Computed values

Formula & System & Functional & Remark & log10(r_net / s⁻¹) per site at 150 °C, competing reactions neglected & log10(r_net / s⁻¹) per site at 250 °C, competing reactions neglected & log10(r_net / s⁻¹) per site at 350 °C, competing reactions neglected \\
\hline
amorphous SiO2 with 4.1×10¹⁴ OH/cm² & reaction O-H* + Hf(NMe2)4 → O-Hf(NMe2)3* + HNMe2 (Hf(NMe2)4 = tetrakis(dimethylamido)hafnium) at a full inhibitor layer of butyl(dimethylamino)dimethylsilane (bound by SiMe2(nBu)(NMe2) + H* → SiC6H15* + C2H7N; 2.1 per nm²), less one molecule per cell,, 10 Pa gas pressure, 1.45 nm² cell & transition-state theory on ωB97M-V//r²SCAN+rVV10 & not checked against measurements; from a constrained structure, not a true saddle; one patch of a glass that a learned potential made; the slab has a lower form; with estimated vibrations & 4.1 & 3.8 & 2.7 \\